First-principles data

Mg4AuCu (I422, tetragonal) was studied in PBEsol, where its B0 equals 65 GPa.
Li2SrO2 (P-3m1, trigonal) was studied in PBEsol, where its B0 equals 84 GPa.
Sr2Y2O5 (C2/m, monoclinic) was studied in PBEsol, where its B0 equals 116 GPa.
BaSrAg2SbAs (C2/m) was studied in PET-MAD-S 1.6+D3(BJ) (machine-learned potential), where its B0 equals 49 GPa.
Within PET-OMat-S (machine-learned potential), Zn3InAlSe3S3 (P1, triclinic) is found to have a B0 of 40 GPa.
Au2SiBi2 (P21/m) was studied in PET-OMAD-S (machine-learned potential), where its B0 equals 54 GPa.
ZrSn2SSe5 (P3m1, trigonal) was studied in rVV10, where its B0 equals 35 GPa.
Ni5Al3 (Cmmm, orthorhombic) was studied in r²SCAN, where its B0 equals 187 GPa.
Within PBEsol, Zn3S2Te (I-4m2, tetragonal) is found to have a B0 of 67 GPa.
ordered ZnSe0.2Te0.8 (R3m, rhombohedral) was studied in Stillinger-Weber (force field), where its B0 equals 61 GPa.
InGa4PSb4 (I-4) was studied in PBEsol, where its B0 equals 54 GPa.
MgCuP (F-43m, cubic) was studied in PBEsol, where its B0 equals 88 GPa.
La3Au3BiSbPH3 (R3, rhombohedral) was studied in SevenNet-0+D3(BJ) (machine-learned potential), where its B0 equals 70 GPa.
ordered Cs0.75Rb0.25O (C2, monoclinic) was studied in MACE-MPA-0 (machine-learned potential), where its B0 equals 22 GPa.
Within r²SCAN, BaZnGa (P4/nmm, tetragonal) is found to have a B0 of 25 GPa.
NaTlBa2Br6 (R3) was studied in PBEsol, where its B0 equals 16 GPa.